Calculated properties

formula & symmetry & system & theory & remark & result \\
\hline
Zn$_3$Ta$_2$O$_8$ & C2/c, monoclinic & Co atom occupying a Zn lattice site ($\mathrm{Co_{Zn}}$) (site 1 of 2), 1 out of 6 & GGA-PBEsol & - & net spin magnetic moment per cell 3 μ_B; maximum local spin moment 2.489 μ_B \\
K2BaThS4 & P2/m & Nb substituting for Th, 1 in 4 & DD-r2SCANH & doubtful & calculated widest gap in the density of states around E$_F$ 2.993 eV \\
Sn7Si5 & Pm & Mn substituting for Si (site 4 of 5), 1 in 10 & SCAN+rVV10 & doubtful: the moment doesn't fit the electron count, so bands are partly filled on this k-mesh & net spin magnetic moment per cell 3.816 μ_B; maximum local spin moment 3.957 μ_B \\
AlBP$_2$ & Pmn2$_1$, orthorhombic & neutral native Al interstitial ($\mathrm{Al_{i}}$), relative to the pure elements, supercell of 32 atoms & DFT-LDA & doubtful: it includes the strain energy of another functional's geometry & ΔE$_f$ 1.4 eV \\